thermal ALD of Ru on Ru(10-15) from Ru(PhEt)(chd), then HCOOH, doses: 10 Pa for 2 s then 100 Pa for 10 s, with 5 s purges, PhEt: ethylbenzene, chd: 1,3-cyclohexadiene; a mean-field microkinetic model on rev-vdW-DF2 (worse than guessing on published processes) (remark: this model missed its lab check; every site acts as a step edge in the model; the precursor already loosens a ligand as it lands; the model has no sink for the precursor's carbon, so any that stays limits growth; no growth of Ru; that may be false, as this functional puts deposition too far uphill; a gap in growth may be false, as a full layer can jam in the model); net Ru growth per cycle at 200 °C: 0.022 atoms/nm²
Si–Si bond cleavage in the silicon cluster model SiH3-SiH3 by HF2⁻ in aqueous solution, 6 further explicit waters, etchant at 1 mol/L, an alternative to the lowest path found, associative path; ωB97M-V/SMD//B3LYP-D4 (remark: this method missed its lab check); activation free energy at 25 °C (largest rise from the reactants or any earlier minimum): 106.7 kJ mol⁻¹
O_i near the interfaces of the HfO2/SiO2/Si(001) stack, 0.8 Å into the Si from interface 1, the upper (001) face of Si against SiO2, bonded to 2 Si at charge 0, bonded to 2 Si at charge -2; HSE (remark: one site in one model; shallow levels aren't counted; the defect moves or rebonds away from this site; its depth differs with its charge); equilibrium trap charge state with E_F at E_v of Si: 0.00 e; equilibrium defect charge for the Fermi level at E_C of Si: -2 e
reaction Ir(hfac)(CO)2* → Ir(CO)2* + hfac* on Ir(111) precovered with 4.3 C2H5 per nm², 1.61 nm² cell, hfac: hexafluoroacetylacetonate; harmonic transition-state theory on r2SCAN+rVV10//rev-vdW-DF2 (remark: the same calculation in rev-vdW-DF2 missed its lab check on clean surfaces' barriers; the barrier may be too high, as the path starts above the reactants' lowest state; any barrier to entering the layer is left out; may be too fast, as any rise to the separated fragments isn't counted); base-10 logarithm of the reaction probability per incident gas molecule at 300 °C, if not blocked by the layer: -2.8
bare (10-10) face of GaN, surface N atom (bonded to 3 Ga, and to W of the adsorbate; 0.2 Å above the adsorbate-free surface's top heavy atom) beside the adsorbed product of the step WF6 → WF5* + F*, coverage 1.01 per nm²; r2SCAN ΔSCF on r2SCAN+rVV10 geometries (remark: its lab check passed, but had no case like this; the product may have lower forms); E_B(N 1s) (adsorbate-free surface E_vac = 0, calibrated to one experimental line): 402.81 eV; N 1s BE shift from the substrate signal: 1.02 eV; initial-state contribution to the N 1s core-level shift relative to the substrate peak: 0.90 eV; final-state relaxation term in BE(N 1s) − BE(substrate N 1s): 0.12 eV
amorphous ternary oxide containing gallium and zinc in a mole ratio of 1 to 5, Zn atom (bonded to 4 O; 3.80 Å from the defect) at an O vacancy with one H 2.1 Å away (charge -1; as H on metal; the missing O was bonded to 1 Ga and 2 Zn; the metals nearest to the vacant site are Ga at 1.4 Å, Zn at 1.7 Å, Zn at 1.7 Å, Zn at 2.9 Å and Ga at 3.2 Å); r²SCAN (remark: not checked against measurements; a learned potential made the glass; metals trap two of the electrons, and in HSE06 such forms are almost never as stable as charge +1; without the cell's charged background, about 0.2 eV higher per unit of positive charge; with the core hole its sign may differ); initial-state Zn 1s core-level shift (CLS) from the mean Zn binding energy in the defect-free film: -0.12 eV; Zn 1s BE shift (initial state only, same atom, defective minus pristine): -0.09 eV
amorphous ternary oxide containing indium and zinc in a mole ratio of 1 to 5, Zn atom (bonded to 4 O at 1.92 to 1.98 Å) (the higher in coupling of 2 such), defect-free, quenched sample 3; r2SCAN with semicore states (remark: such values missed their lab check; a learned potential made the glass); C_Q(⁶⁷Zn): 13.1 MHz
C_O + H near the interface of amorphous HfO2 on amorphous InGaZnO4, 6.1 Å into the amorphous InGaZnO4 from interface 1; HSE (remark: one site in one model; shallow levels aren't counted; the passivant doesn't stay bonded at the defect; includes a wider rearrangement of the stack; its depth differs with its charge); equilibrium charge state over the entire bandgap of amorphous InGaZnO4: 7 e
reaction Rh(acac)(cod)* → Rh(cyclo[CH2CH2CHCHCH2CHCHCH])(acac)* + H* on Rh(211) precovered with 11.2 B per nm², 1.78 nm² cell, acac: acetylacetonate, cod: 1,5-cyclooctadiene; optB88-vdW//rev-vdW-DF2 (remark: the same calculation in rev-vdW-DF2 missed its lab check on clean surfaces' barriers; the surface itself rearranges; the barrier may be far too high, as the path may not begin at the reactant's lowest pose); intrinsic activation energy of the surface step, from the adsorbed reactant: 1.11 eV
hexagonal lanthanum oxide, La-site K; DD-RSH-CAM (remark: this charge state isn't settled); K–O nearest-neighbour bond length for charge +2: 2.44 Å; distance of the K atom from the lattice site, charge +2: 0.27 Å; K–O nearest-neighbour bond length for charge 0: 2.43 Å; distance of the K atom from the lattice site, charge 0: 0.25 Å; K–O nearest-neighbour bond length for charge -2: 2.57 Å; distance of the K atom from the lattice site, charge -2: 0.07 Å
carbon (C) in Fd-3m, #227, substitutional Sn impurity next to a substitutional O impurity, charge +1, spin 1/2, about Cs symmetry; DD-PBE0 on HSE06 geometries; total spin population on the C atoms: 0.90 electrons; total spin population on the O atoms: 0.09 electrons; total spin population on the Sn atoms: 0.01 electrons
aqueous conversion of [Hf(C2H4NO2)(C2H5NO2)(OH)(H2O)3]²⁺ (pentagonal bipyramidal, singlet, ligand bound by 1 amine N and 2 carboxyl O, protonated at amine N) to [Hf(C2H5NO2)2(OH)2(H2O)2]²⁺ (pentagonal bipyramidal, singlet, ligand bound by 3 carboxyl O, protonated at amine N ×2), balanced by liquid water; ligand, in any protonation state: glycinate; PBE0-D3(BJ)/SMD//B3LYP-D4 with no outer waters (remark: not checked against measurements); ΔG°(25 °C): 0.4 kJ mol⁻¹
reaction Co(Me-amd)2* → Co(Me-amd)* + Me-amd* on Co/Si-terminated CoSi(100) precovered with 6.4 Cl per nm², 1.56 nm² cell, Me-amd: N,N'-dimethylacetamidinate; harmonic transition-state theory on RPBE//rev-vdW-DF2 (remark: the barrier may be far too high, as the path may not begin at the reactant's lowest pose; no saddle, and the path may rise further; may be too fast, as any rise to the separated fragments isn't counted; DFT didn't follow the whole path); base-10 logarithm of the reaction probability per incident gas molecule at 300 °C, if not blocked by the layer: -32.3
gas-phase abstraction Ni(N,N,N',N'-tetramethylethylenediamine)Cl2 + F → Ni(CH3N(CH2)CH2CH2N(CH3)CH3)Cl2 + HF, tmeda: tetramethylethylenediamine; PW6B95-D3(BJ)//ωB97X-D3(BJ) (remark: the same calculation in ωB97M-V missed its lab check on activation energies; spin-contaminated; part of the path wasn't followed, so the barrier may be higher); activation enthalpy at 298 K relative to the separated reactants on the doublet surface: -82.2 kJ mol⁻¹
amorphous Ga2O3, Ga atom (bonded to 5 O; 3.80 Å from the defect) at an O vacancy holding two H (charge 0; as two H on metals; the missing O was bonded to 3 Ga; nearest metals Ga at 1.8 Å, Ga at 1.9 Å, Ga at 2.0 Å, Ga at 2.8 Å and Ga at 3.2 Å); r²SCAN (remark: not checked against measurements; a learned potential made the glass; with the core hole its sign may differ); initial-state Ga 1s core-level shift (CLS) from the mean Ga binding energy in the defect-free film: 0.07 eV; Ga 1s BE shift (initial state only, same atom, defective minus pristine): 0.07 eV
clean Si(001)-(2×1) surface with As as the topmost atomic layer, reaction In (adatom) + As (top layer) → In (top layer) + As (adatom) (incorporation of an adatom), 2.36 nm² cell; HSE06-D3(BJ)//r2SCAN+rVV10 (remark: not checked against measurements); E_inc (negative = favorable): 0.62 eV
α-quartz silica, K at an interstitial site next to O-site C, net spin 2 μB at charge +1 and 1 μB at charge 0, in a metastable form at charge +1; HISS (remark: a lower electronic state was found; such values missed their lab check); relaxation energy in charge state +1, from the equilibrium geometry of charge state 0: 2.48 eV; relaxation energy in charge state 0, from the equilibrium geometry of charge state +1: 1.42 eV
monoclinic HfO2 in P21/c, Ir on Hf's site, charge -2, spin 1/2, about C1 symmetry, nucleus: Hf with 7 O at 2.04 to 2.21 Å, 3.56 Å from the atom with the most spin; PBEsol on HSE06 geometries (remark: this charge is never the stable one); net spin within the atom's Voronoi cell: 0.001 electrons
reaction Al(CH3CH(CH2)CH3)3Cl* + Ni(tmeda)Cl* → Ni(CH3CH(CH2)CH3)(tmeda)Cl* + Al(CH3CH(CH2)CH3)2Cl* on Al-terminated Ni2Al3(10-11), tmeda: tetramethylethylenediamine; rev-vdW-DF2 (remark: this method puts whole depositions too far uphill); reaction energy with each species adsorbed separately: 2.76 eV
anatase TiO2 with 2 W for Ti and 1 Ti vacancy in 16 formula units, lowest arrangement found, stress-free, space group C2; r2SCAN+rVV10 (remark: not checked against measurements); effective coordination number (ECoN) of W: 5.1; largest W displacement magnitude u_max from ideal positions: 0.23 Å; largest O displacement magnitude u_max from ideal positions: 0.35 Å
reaction Ti(CH3)(NH2)Cp2* + H* → Ti(NH2)Cp2* + CH4* on N/Ti-terminated TiN(100); harmonic transition-state theory on r2SCAN+rVV10//rev-vdW-DF2 (remark: the same calculation in rev-vdW-DF2 missed its lab check on barriers); lg(k_f/s⁻¹) at 200 °C, site-normalised, unit coverages: 3.4; lg(k_f/s⁻¹) at 300 °C, site-normalised, unit coverages: 5.1; lg(k_f/s⁻¹) at 400 °C, site-normalised, unit coverages: 6.2; log10 of the reverse reaction rate per site in s⁻¹ at unit coverages and 300 °C: -10.2
gas-phase ion-pair formation e⁻ + WCl5(OSiMe3) → WCl5⁻ + OSiMe3⁺ (rearranged) + e⁻; PBE0-D3(BJ)//ωB97X-D3(BJ) (remark: not checked against measurements); thermochemical threshold at 0 K: 6.24 eV
amorphous phase of In-Ga-Zn-O with 2:1:3 cation stoichiometry, In atom (with a share of the trapped electrons; neighbours O at 2.06, 2.09, 2.14 and 2.24 Å; nearest metal Zn at 3.13 Å; 2.09 Å from the defect) at an O vacancy (charge 0; the missing O was bonded to 3 In and 1 Zn; nearest metals Zn at 1.9 Å, In at 1.9 Å, In at 2.1 Å, In at 2.3 Å and Ga at 3.3 Å); r²SCAN (remark: such values missed their lab check, which had only other elements; a learned potential made the glass; the sign means little, as η is near 1); nuclear quadrupole interaction constant C_Q(¹¹⁵In): 159 MHz; electric field gradient asymmetry parameter: 0.90
bare anatase TiO2(101), Cl atom (bonded to Cl, and to Ti of the surface) of intact adsorbed Cl2, coverage 0.86 per nm²; r2SCAN ΔSCF on r2SCAN+rVV10 geometries (remark: its lab check passed, but had no case like this; less sure, as electrons probably drifted into a level that the hole pulls down); E_B(Cl 2p3/2) (adsorbate-free surface E_vac = 0, calibrated to one experimental line): 206.70 eV